Simulation summary

Mn₃Ni₃As₂ [#160] / r2SCAN meta-GGA (remark: the magnetic order is undecided) / magnetization M 0.00 Bohr magnetons per atom
NaCr₂O₄ [#12] / r2SCAN meta-GGA / magnetization M 0.71 Bohr magnetons per atom
ThSbN [#139] / r2SCAN meta-GGA / magnetization M 0.00 Bohr magnetons per atom
TiTa₂C₂ [#166] / r2SCAN meta-GGA / magnetization M 0.00 Bohr magnetons per atom
LuPt₂B [#180] / r2SCAN meta-GGA / magnetization M 0.00 Bohr magnetons per atom
Sr2MgMnO5 [Amm2] / r²SCAN+U / magnetization M 0.00 Bohr magnetons per atom
MgNi₈ [#139] / r2SCAN meta-GGA / magnetization M 0.52 Bohr magnetons per atom
Mn₂NF [#8] / r2SCAN meta-GGA / magnetization M 0.00 Bohr magnetons per atom
RbAlH₂ [#62] / r2SCAN meta-GGA / magnetization M 0.00 Bohr magnetons per atom
CaCoSi₂O₆ pyroxene / GGA-PBE / magnetization M 0.00 Bohr magnetons per atom
V₆OsSi [#200] / r2SCAN meta-GGA / magnetization M 0.00 Bohr magnetons per atom
NaGaSiS₄ [#82] / HSEsol / magnetization M 0.00 Bohr magnetons per atom